Computed values

LDA gives C2H9N5S7 (P-1) a hole mass (harmonic mean over directions) of 3.158 m_e.
r²SCAN gives K₃SbO₄ (P4̄3n) (remark: doubtful) a hole mass (harmonic mean over directions) of 6.845 m_e.
r²SCAN+D3(BJ) predicts that C₆Al₂Cl₁₀N₂S₄ (P1̄) (under 1.5 GPa) has a hole mass (harmonic mean over directions) of 3.210 m_e.
PBEsol predicts that MgWN2 (P63/mmc) has a hole mass (harmonic mean over directions) of 0.365 m_e, a shear modulus (Hill average) of 207.3 GPa, a Young's modulus (Hill average) of 496.3 GPa, an elastic constant C11 of 608.8 GPa and an elastic constant C12 of 169.4 GPa.
rev-vdW-DF2 predicts that MgAl₂HfO₆ (P3̄m1) has a hole mass (harmonic mean over directions) of 1.568 m_e and a median energy of the optical transitions of 9.849 eV.
PBEsol predicts that Lu₂OS₂ (P2₁/c) (under 5 GPa) has a hole mass (harmonic mean over directions) of 0.649 m_e.
r²SCAN predicts that PbIn2SnO6 (R-3) (remark: doubtful) has a hole mass (harmonic mean over directions) of 1.403 m_e.
PBEsol+D3(BJ) predicts that C₄H₅I₃O₃ (P1̄) (under 6 GPa) (remark: doubtful) has a hole mass (harmonic mean over directions) of 0.851 m_e.
PBEsol gives Be8CoIrAl2 (P-4m2) a hole mass (harmonic mean over directions) of 0.317 m_e.
HSE06 predicts that KCaSbCl6 (P312) (remark: doubtful: two programs disagree under PBEsol) has a hole mass (harmonic mean over directions) of 6.300 m_e.
GAM predicts that Ba₂OTe (P4/nmm) (biaxial ε∥ = -1%, (001) plane) has a hole mass (harmonic mean over directions) of 0.570 m_e, a median energy of the optical transitions of 4.912 eV, an energy relative to the unstrained cell of 2.141 meV/atom and a mean in-plane stress, positive in tension of -0.918 GPa.
LAK predicts that Rb₂GeBr₂I₂ (I4/mmm) has a hole mass (harmonic mean over directions) of 0.209 m_e.
r²SCAN gives Rb3SbO4 (Imm2) (on the lattice of Cs3SbO4) a hole mass (harmonic mean over directions) of 4.213 m_e.
LAK gives Ba₅SrTi₄O₁₄ (Amm2) (under 4.5 GPa) (remark: doubtful) a hole mass (harmonic mean over directions) of 1.418 m_e.
WC predicts that MgZrO3 (P4mm) (on the lattice of MgTiO3) (remark: doubtful) has a hole mass (harmonic mean over directions) of 1.362 m_e.
r²SCAN predicts that LiBi₄Sb₃O₁₄ (C2/c) (remark: doubtful) has a hole mass (harmonic mean over directions) of 3.912 m_e.